First-principles data

Within r2SCAN, tetragonal HfAu (P4/nmm, No. 129) is found to have a density of 16.17 g cm⁻³, a formation energy with respect to competing phases of -24 meV per atom, an atomization energy per atom of 5.48 eV/atom and a density of states at the Fermi level of 0.47 per eV per atom.
Within r²SCAN+rVV10, orthorhombic KBa2O (Cmme, No. 67) is found to have a B0 of 7 GPa.